Calculated properties

According to DFT (PBEsol), triclinic SnGe$_2$C$_3$Si$_2$ (P1) has a polycrystalline P-wave velocity of 7.304 km/s, a shear sound speed (polycrystalline) of 4.400 km/s and a Θ$_D$ (elastic) of 597.0 K.
At the PET-MAD-S 1.6+D3(BJ) (machine-learned potential) level, cubic FrTlCl$_3$ (Fm$\bar{3}$m) shows a polycrystalline P-wave velocity of 2.715 km/s, a shear sound speed (polycrystalline) of 1.347 km/s and a Θ$_D$ (elastic) of 140.2 K.
At the DFT (PBEsol) level, orthorhombic HfNb$_2$Pd$_{15}$Si$_3$ (Cmmm) shows a polycrystalline P-wave velocity of 5.221 km/s, a shear sound speed (polycrystalline) of 2.499 km/s and a Θ$_D$ (elastic) of 338.5 K.
According to HSEsol, orthorhombic PdPtCuAl (Fmmm) has a polycrystalline P-wave velocity of 4.967 km/s, a shear sound speed (polycrystalline) of 2.463 km/s and a Θ$_D$ (elastic) of 346.9 K.
At the DFT (PBEsol) level, monoclinic Ag$_3$Sc$_2$AlO$_6$ (C2/m) shows a polycrystalline P-wave velocity of 5.949 km/s, a shear sound speed (polycrystalline) of 2.809 km/s and a Θ$_D$ (elastic) of 403.9 K.
At the DFT (PBEsol) level, antiperovskite Sr$_3$SnO (Pm$\bar{3}$m) shows a polycrystalline P-wave velocity of 4.493 km/s, a shear sound speed (polycrystalline) of 2.793 km/s and a Θ$_D$ (elastic) of 307.4 K.
At the DFT (PBEsol) level, orthorhombic Mn$_2$CoAl$_2$B$_2$ (Cmmm) shows a polycrystalline P-wave velocity of 8.278 km/s, a shear sound speed (polycrystalline) of 4.927 km/s and a Θ$_D$ (elastic) of 765.6 K.
According to PET-OMat-S (machine-learned potential), K2MnH6 (Fm-3m) has a polycrystalline P-wave velocity of 3.881 km/s, a shear sound speed (polycrystalline) of 2.120 km/s and a Θ$_D$ (elastic) of 282.7 K.
At the MACE-MPA-0 (machine-learned potential) level, P-Ti$_3$AlC shows a polycrystalline P-wave velocity of 8.041 km/s, a shear sound speed (polycrystalline) of 4.538 km/s and a Θ$_D$ (elastic) of 618.7 K.
At the PET-OMAD-S (machine-learned potential) level, cubic Ca$_6$HfS$_8$ (Fm$\bar{3}$m) shows a polycrystalline P-wave velocity of 5.529 km/s, a shear sound speed (polycrystalline) of 3.169 km/s and a Θ$_D$ (elastic) of 367.2 K.
According to DFT (PBEsol), rhombohedral MgCd$_3$Te$_3$Se (R3m) has a polycrystalline P-wave velocity of 3.383 km/s, a shear sound speed (polycrystalline) of 1.615 km/s and a Θ$_D$ (elastic) of 169.8 K.
According to DFT (PBEsol), orthorhombic Hf$_2$WTiO$_8$ (Cmm2) has a polycrystalline P-wave velocity of 6.518 km/s, a shear sound speed (polycrystalline) of 3.376 km/s and a Θ$_D$ (elastic) of 496.2 K.
At the DFT (PBEsol) level, ZrTi3Ni4Ge4 (P-43m) shows a polycrystalline P-wave velocity of 6.296 km/s, a shear sound speed (polycrystalline) of 3.577 km/s and a Θ$_D$ (elastic) of 479.3 K.
At the MACE-MPA-0 (machine-learned potential) level, cubic ReSeTe (F$\bar{4}$3m) shows a polycrystalline P-wave velocity of 3.701 km/s, a shear sound speed (polycrystalline) of 1.978 km/s and a Θ$_D$ (elastic) of 231.5 K.
According to DFT (PBEsol), tetragonal Rh$_2$Ag$_3$AuZn$_6$ (I4mm) has a polycrystalline P-wave velocity of 4.304 km/s, a shear sound speed (polycrystalline) of 2.066 km/s and a Θ$_D$ (elastic) of 283.6 K.
According to DFT (PBEsol), Co3Ag (P-6m2) has a polycrystalline P-wave velocity of 5.314 km/s, a shear sound speed (polycrystalline) of 2.563 km/s and a Θ$_D$ (elastic) of 373.9 K.
According to DFT (PBEsol), tetragonal Ta$_2$MnFe (P4/mmm) has a polycrystalline P-wave velocity of 5.145 km/s, a shear sound speed (polycrystalline) of 2.566 km/s and a Θ$_D$ (elastic) of 357.0 K.
According to DFT (PBEsol), monoclinic Hf$_5$Zr$_3$N$_4$ (Cm) has a polycrystalline P-wave velocity of 4.999 km/s, a shear sound speed (polycrystalline) of 2.619 km/s and a Θ$_D$ (elastic) of 349.8 K.
At the DFT (PBEsol) level, monoclinic Fe$_2$Co$_2$Al$_7$ (C2/m) shows a polycrystalline P-wave velocity of 7.245 km/s, a shear sound speed (polycrystalline) of 4.153 km/s and a Θ$_D$ (elastic) of 585.7 K.
According to DFT (PBEsol), La4Se3S (Pm-3m) has a polycrystalline P-wave velocity of 4.506 km/s, a shear sound speed (polycrystalline) of 2.420 km/s and a Θ$_D$ (elastic) of 269.5 K.
In experiments on MnS (Fm-3m), the Debye temperature is 318 K (diffraction, neutral-atom scattering factors, X-ray Debye-Waller factors). At the PET-OMat-S (machine-learned potential) level, α-MnS (Fm-3m) shows a polycrystalline P-wave velocity of 5.274 km/s, a shear sound speed (polycrystalline) of 3.318 km/s and a Θ$_D$ (elastic) of 437.3 K.
At the DFT (PBEsol) level, orthorhombic Ba$_2$Mn$_2$CoNiP$_4$ (C222) shows a polycrystalline P-wave velocity of 5.487 km/s, a shear sound speed (polycrystalline) of 3.225 km/s and a Θ$_D$ (elastic) of 410.4 K.
At the DFT (PBEsol) level, monoclinic MnCo$_4$Pd (P2/m) shows a polycrystalline P-wave velocity of 5.750 km/s, a shear sound speed (polycrystalline) of 3.092 km/s and a Θ$_D$ (elastic) of 454.3 K.
According to DFT (PBEsol), La2Zn2SiGe (C2221) has a polycrystalline P-wave velocity of 4.934 km/s, a shear sound speed (polycrystalline) of 2.983 km/s and a Θ$_D$ (elastic) of 350.8 K.